At the r²SCAN level, Ca2AgSi (P21/m) shows a mean Bader charge (Ca) of 1.36 e, a mean Bader charge (Ag) of -1.16 e and a mean Bader charge (Si) of -1.57 e.
According to r²SCAN, Mg3Pd2Hg3 intermetallic (P-62m, #189) has an electrons per atom (filled shells, Pd 4d) of 9.7, a band centre from the Fermi level (filled shells, Pd 4d) of -3.16 eV, an electrons per atom (filled shells, Hg 5d) of 9.9 and a band centre from the Fermi level (filled shells, Hg 5d) of -7.87 eV.
According to r²SCAN+rVV10, C6H2O2N2Cl2 (P-1, #2) has a distance to the next valence band of 0.02 eV.
At the r²SCAN level, beta-CuCa shows a states at the Fermi level per eV per atom of its element (Ca 3d) of 0.43 and a states at the Fermi level per eV per atom of its element (Cu 3d) of 0.054.
According to r²SCAN, Mg2Ag3In (Cmmm) has a unscreened plasma energy of free electrons of 7.03 eV, a least unscreened plasma energy over polarisations of 6.79 eV, a lowest plasmon of 8.76 eV, a plasmonic quality −ε1/ε2 at 633 nm of 0.44, a sunlight absorbed by an opaque piece of 25 % and a daylight through a 10 nm film of 15 %.
According to r²SCAN, copper zinc platinum oxide (CuZnPtO4) (Imma, #74) has a cohesive energy with spin-orbit coupling of 4.11 eV/atom.
At the r²SCAN level, TlGeClF6 (P1, #1) shows a r2SCAN gap without the coupling of 1.79 eV.
According to r²SCAN+rVV10, Ga2PdI6Br2 (C2/m, #12) has a volume of 36.7 Å³ per atom.